Computed values

Formula & Symmetry & Case & Method & Remark & Result \\
\hline
Ni3Co4Mn & No. 115 & -1% uniaxial strain parallel to [001] & SevenNet-l3i5 (machine-learned potential) & - & E(ε) − E(0) 0.535 meV/atom; uniaxial stress (+ tensile, − compressive) -1.521 GPa \\
CuSnO2 & P4/nmm & - & rev-vdW-DF2 & - & unit cell dimension a 3.825 Å; unit-cell parameter c 8.050 Å; calculated density 6.043 g cm⁻³; average nearest-neighbor distance 2.024 Å \\
Y3AgS3TeSe & No. 174 & - & DFT-PBE & doubtful: it includes the strain energy of another functional's geometry & formation energy -1.23 eV atom⁻¹ \\
ordered Mg0.2Zn0.8O & No. 160 & - & DFT (LDA) & doubtful: it includes the strain energy of another functional's geometry & formation energy -1.83 eV atom⁻¹ \\
AlMoGe & No. 153 & -1.2% equibiaxial strain in (0001) & CHGNet 0.3.0 (machine-learned potential) & - & E(ε) − E(0) 1.434 meV/atom; mean in-plane stress σ∥ (positive = tensile) -1.177 GPa \\
SnVAs2Cl2 & No. 10 & - & rVV10 & - & unit cell dimension a 5.617 Å; lattice constant b 3.308 Å; unit-cell parameter c 7.816 Å; calculated density 4.740 g cm⁻³; average nearest-neighbor distance 2.484 Å; conventional-cell β 109.6 ° \\
AlB3N4 & No. 25 & under 2 GPa & rev-vdW-DF2 & - & conduction-band effective mass 0.71 m_e \\
ordered Cd0.75Hg0.25S0.75Se0.25 & No. 6 & - & DFT-PBEsol & - & computed Eg^dir 0.353 eV \\
PtS & P42/mmc & +3.6% shear strain between [110] and [001] & DFT-PBEsol & without LO-TO splitting & highest optical phonon frequency at Γ 474 1/cm \\
ordered In0.375Al0.625N & No. 156 & +4.5% strain along [0001], no Poisson relaxation & DFT-PBEsol & - & E(ε) − E(0) 24.52 meV/atom; uniaxial stress (+ tensile, − compressive) 14.13 GPa \\
HfSiC2 & No. 160 & +1% uniaxial strain parallel to [1-100] & DFT-PBE & - & volume 13.3 Å3/atom \\
Sn4C3Ge & No. 156 & - & DFT (LDA) & - & volume 17.7 Å3/atom \\
Mo3TaN2 & No. 12 & - & DFT (LDA) & - & density of electronic states g(E) within roughly 0.4 eV on either side of the Fermi level 0.508 states/eV per atom \\
SnSi2 & C2/m & - & AM05 & - & density of electronic states g(E) within roughly 0.4 eV on either side of the Fermi level 0.138 states/eV per atom \\
TiNiLa2O6 & No. 123 & - & MACE-MPA-0 (machine-learned potential) & - & lowest zone-center optical phonon frequency (negative if imaginary) -90.84 1/cm \\
Cd3SSe2 & Cm & -0.5% uniaxial strain along [001] & Stillinger-Weber (force field) & - & volume 26.6 Å3/atom \\